Simulation summary

According to r2SCAN+U, Tc8Mn3Cu3Ca2O24 (Pm-3, No. 200) has a volume of 11 Å³ per atom.
According to r²SCAN, the W-Ni-Be compound WNiBe (Pnma, No. 62) has a volume of 11 Å³ per atom.
At the r²SCAN level, LaMn3AlN4 (lanthanum manganese aluminum nitride) (P4/mmm, No. 123) shows a largest atomic moment of 2.85 μB, a magnetisation of 0.00 T and a size of the spin polarisation at Fermi level of 0.00 %.
At the r²SCAN level, Ti6Fe24AlSi17 (titanium iron aluminum silicide) (Immm, No. 71) shows a density of 6.87 g/cm³, an energy above competing phases of -1 meV/atom, a cohesive energy of 5.06 eV/atom and a states at Fermi level of 0.09 per eV per atom.
According to r2SCAN+rVV10, NaCd2InS4 (R32) has a bulk modulus of 24 GPa.
At the r²SCAN level, the Co-Ni-Sn compound Co18Ni8Sn (Im-3m, No. 229) shows a largest atomic moment of 2.09 μB, a magnetisation of 1.53 T, a size of the spin polarisation at Fermi level of 64 % and a lead of parallel spins over the best other order of 60 meV per magnetic atom.
According to r²SCAN, the (101) facet of Fe-Co-Ni compound FeCoNi4 (Pmmm, No. 47) has a work function of 5.0 eV.
According to r²SCAN, the (010) facet of disodium cyanamide (C2/m, No. 12) has a surface energy of 0.3 J/m².
According to r2SCAN+rVV10, Fe(SCN)2 (C2/m) has a bulk modulus of 26 GPa.
According to r2SCAN+rVV10, TiNi3Sb4 (P-3m1) has a volume of 18 Å³ per atom.
At the r²SCAN level, the Cs-Au compound Cs35Au36 (Pmm2, No. 25) shows a formation energy of -0.3 eV per atom.
At the r²SCAN level, CaGa5Si3 (C2/m) (no spin) shows a density of 4.33 g/cm³, a cohesive energy of 3.57 eV/atom and a states at Fermi level of 0.159 per eV per atom.
According to r²SCAN, AlB3C3 (Pnma, No. 62) has a volume of 10 Å³ per atom.
At the AMSET (on r2SCAN's bands) level, Cd3In4Se9 (cadmium indium selenide) (C2, No. 5) (light: sun, lifetime: 1, gap: HSE06, bands: semilocal) shows a mobility of electrons in the cell of 290.5 cm²/(V s) and a mobility of holes in the cell of 29.3 cm²/(V s).
At the r2SCAN+rVV10 level, RhAg2SiSe5 (Pnma, No. 62) shows a formation energy of -0.3 eV per atom.
At the r2SCAN+rVV10 level, ZrAu2AsP (P21/m) shows a net magnetic moment of 0.0 μB per atom.